{"compound": "AgAl3Cu", "space_group": "I4mm", "system": "(110) surface plane, 5.9 Å thin film", "method": "HSE06", "remark": "doubtful: it includes the strain energy of another functional's geometry", "surface energy [J/m2]": 1.1}
{"compound": "GeNi2Sr", "space_group": "R-3m", "system": "(11-20) surface plane, 8.2 Å thin film", "method": "r²SCAN", "surface energy [J/m2]": 1.2}
{"compound": "BiMg5", "space_group": "R32", "system": "(10-10) surface plane, 9.6 Å thin film", "method": "PBEsol", "surface energy [J/m2]": 0.6}
{"compound": "AuTe4Y5", "space_group": "I4/m", "system": "(001) surface plane, 6.1 Å thin film", "method": "PBEsol", "surface energy [J/m2]": 0.5}